Simulation summary

At the LDA level, a neutral Zn vacancy (site 3 of 6) in Zn6SeTe5 (Cm) (36-atom cell, from the pure elements) (remark: doubtful: it includes the strain energy of another functional's geometry) shows a defect formation energy of 2.42 eV.

At the GGA-PBEsol level, La2LuScO6 (P-6m2) shows an elastic stiffness c13 of 99.89 GPa, an elastic stiffness c33 of 204.0 GPa, an elastic stiffness c44 of 71.88 GPa, a Poisson's ratio (Voigt–Reuss–Hill average) of 0.314, a vL (polycrystal) of 5.899 km s⁻¹ and a shear sound speed (polycrystalline) of 3.070 km s⁻¹.

At the SevenNet-0+D3(BJ) (machine-learned potential) level, the point defect N_O (site 3 of 7) in ordered Ge0.2Si0.8O2 (Cm) (substituted fraction x = 1/20) shows a substitutional energy of 5.27 eV.

According to r²SCAN, Ti3MnCo4 (Im-3m) has a formation energy from the elements of -0.41 eV atom⁻¹.

At the optPBE-vdW level, the point defect Se_S (site 1 of 3) in K2Sn2S5 (C2/c) (substituted fraction x = 1/20) (remark: doubtful: it includes the strain energy of another functional's geometry) shows a substitutional energy of 0.21 eV.

At the GGA-PBEsol level, the (110) facet of TaPd (P4/mmm) (film thickness 5.9 Å) shows a calculated band gap of 0.00 eV.

According to r²SCAN, the neutral point defect Al_Zn in TiCu4ZnAl2 (P4/mmm) (supercell of 32 atoms) has a density of states within about 0.4 eV of the Fermi energy of 0.377 states/eV per atom.

According to r²SCAN, a (101) film of PdAuAl4 (about 14 Å thick ({111} on the underlying cubic axes), with In for the outermost Al) has a density of states within about 0.2 eV of the Fermi energy of 0.363 states/eV per atom.